Within r²SCAN, with independent particles, half-Heusler MgCuBi is found to have an Im(ñ) of the film at 193 nm of 2.12 and a film n at 193 nm of 0.75.
rhombohedral Ba2NiZn (No. 160) was studied in r²SCAN+rVV10, with independent particles, where its Im(ñ) of the film at 193 nm equals 1.06 and its film n at 193 nm equals 0.96.
orthorhombic Y2SiP (No. 63) was studied in r²SCAN+rVV10, with independent particles, where its Im(ñ) of the film at 193 nm equals 2.00 and its film n at 193 nm equals 1.71.
Within r²SCAN with the gap of HSE06, with independent particles, tetragonal MgCdGe2As4 (No. 82) is found to have an Im(ñ) of the film at 193 nm of 2.38, a film n at 193 nm of 1.58 and a thickness for OD 3 at 193 nm of 45 nm.